DFT results

When the (11-20) surface of HfNbCS (P-6m2) (5.0 Å film) is calculated with PBEsol, the work function is 3.7 eV. When the (010) facet of Ga3InN2Sb2 (Cm, No. 8) (7.6 Å slab) is calculated with HSE06, the ionisation energy is 5.2 eV. When Ca2Ru4B2SnSi3 (I4mm) is calculated with LDA, the enthalpy of formation is -0.5 eV/atom. When the (110) facet of CoGaMnNb (F-43m, No. 216) (10.4 Å slab) is calculated with r2SCAN, the magnetic moment per atom is 0.9 μB/atom. We ran r2SCAN on Cd substituting for Al in FeGa4Al (I4/mcm) (1 in 4) (remark: doubtful: it includes the strain energy of another functional's geometry) and found that its substitutional energy is 1.1 eV. When H(O) (6-fold site) in BaNb4O6 (P4/mmm, No. 123) (sublattice concentration 1/24) is calculated with r2SCAN+D3(BJ), the substitutional energy is 4.3 eV. When As(Pb) (9-fold site) in Pb4Th5 (P63/mcm, No. 193) (sublattice concentration 1/16) is calculated with SCAN+rVV10, the near-Fermi-level density of states (DOS, window half-width ≈ 0.4 eV) is 0.758 states/eV per atom. We ran rev-vdW-DF2 on the (010) facet of MoTi4 (P21/m, No. 11) (6.5 Å slab) (remark: doubtful: it includes the strain energy of another functional's geometry) and found that its E_surf is 2.2 J/m^2. When Ge2SbTe4 (C2/m, No. 12) is calculated with r2SCAN, the minimum atomic pair distance r_min is 2.832 Å. When a 2D sheet of Ag2Se4W is calculated with HSE06, the calculated largest gap near EF is 1.944 eV and the calculated HOMO-LUMO energy gap ΔEHL is 1.944 eV. We ran PBEsol on In3PtY4 (P4/mmm, No. 123) and found that its compression modulus is 73 GPa. We ran SevenNet-l3i5 (machine-learned potential) on neutral V(C) (site 2 of 2) in C3In2N3Zr8 (P-3m1, No. 164) (vs. pure elements, 48 atoms/cell) and found that its formation energy E_f is 1.9 eV. We ran PBEsol+DMFT on N2OSnTi4 (P-6m2, No. 187) and found that its max. long-lived d moment (PM state) is 0.118 μ_B and its largest equal-time local magnetic moment of any d shell is 1.556 μ_B. When a neutral Ta-on-Nb antisite in TaNbMo6 (P4/mmm) (32-atom cell, from the pure elements) is calculated with mBEEF (remark: doubtful: it includes the strain energy of another functional's geometry), the formation energy E_f is -0.1 eV. We ran PBEsol on BaSr3Cd4Sb4Br4 (Pm) and found that its volume per atom is 32 A^3/atom. We ran SOGGA11 on Ge2NiSr2 (C2/m, No. 12) and found that its near-Fermi-level density of states (DOS, window half-width ≈ 0.4 eV) is 0.613 states/eV per atom.